- AsS2 (space group C2), holes: r2SCAN + SOC thermoelectric power (TEP) at 300 K with doping of 1e+18 per cubic centimetre 553 μV/K, thermoelectric power (TEP) at 300 K with doping of 1e+19 per cubic centimetre 356 μV/K, thermoelectric power (TEP) at 300 K with doping of 1e+20 per cubic centimetre 176 μV/K, thermoelectric power (TEP) at 300 K with doping of 1e+21 per cubic centimetre 58 μV/K
- CuCd2GaTe4 (space group I-42m): r2SCAN+rVV10 largest phonon frequency in the Brillouin zone 206 cm-1, maximum ω_LO(Γ) 206 cm-1, mean vibrational frequency 116 cm-1, first-moment Debye temperature 222 K, largest phonon DOS gap 8 cm-1, zero-point energy (ZPE) 21.5 meV atom⁻¹
- Co3(BO3)2 kotoite, absolute temperature 600 K: r2SCAN+U κ_L along a in a single 100 nm grain 3.1 W m-1 K-1, b-axis lattice thermal conductivity of a single 100 nm grain 3.0 W m-1 K-1, κ_L ∥ c (within one 100 nm grain) 2.6 W m-1 K-1
- BaNpO4(OH)·H2O (space group P-1), holes: HSE06 + SOC (S²σ/τ)_max at T = 300 K 4.8 ×10¹⁰ W/(m K² s), (S²σ/τ)_max at T = 600 K 5.1 ×10¹⁰ W/(m K² s), (S²σ/τ)_max at T = 900 K 4.9 ×10¹⁰ W/(m K² s)
- LiLa2NbO6 (space group P21/c): r2SCAN meta-GGA calculated direct band gap 4.04 eV
- In6Se7 (space group P21/m): r2SCAN + SOC (remark: The undoped crystal's own electrons and holes change the coefficient by 10 μV/K or more up to 10¹⁹ per cm³ at 300 K, up to 10¹⁹ at 600 K and up to 10²⁰ at 900 K, and the second set's often at heavier doping and lower temperature too. Those values, of which some even have their sign reversed, hang on the gap, and on giving electrons and holes the same relaxation time. r2SCAN usually makes a gap too narrow. HSE06 gives these bands a gap of 0.30 eV) carrier concentration n = p in the undoped material at 300 K 1.3e+18 cm^-3, carrier concentration n = p in the undoped material at 600 K 8.2e+18 cm^-3, carrier concentration n = p in the undoped material at 900 K 2.4e+19 cm^-3
- NbFeAs (space group Pnma): r2SCAN meta-GGA root-mean-square displacement of Nb along one axis at 0 K 0.037 Å, root-mean-square displacement of Fe along one axis at 0 K 0.043 Å, root-mean-square displacement of As along one axis at 0 K 0.037 Å
- ordered Mg0.5Hg0.5Te (space group I-42d): r2SCAN and r2SCAN+rVV10 (remark: signs depend on the cell's orientation) Pockels tensor component r63 -11.9 pm/V, Pockels tensor component r41 -8.52 pm/V